Q: What does PBEsol give for rock salt ScS (+1.5% biaxial strain in the (110) plane)?
A: The lowest optical phonon frequency at Γ (imaginary shown as negative) is 294.1 cm-1.

Task: estimate the MACE-MPA-0 (machine-learned potential) result for La2ScAlO6 [I4/m].
Answer: volume per atom 12.2 A^3/atom

Task: estimate the AM05 result for Cd2HfZrO6 [Fm-3m, No. 225].
Answer: calculated band gap 0.00 eV

Task: estimate the Stillinger-Weber (force field) result for wurtzite ZnS [P6_3mc, No. 186] (+2% biaxial strain in the (10-10) plane, other dimensions held).
Answer: strain energy per atom 7.586 meV atom⁻¹ and average in-plane stress (tensile positive) 2.950 GPa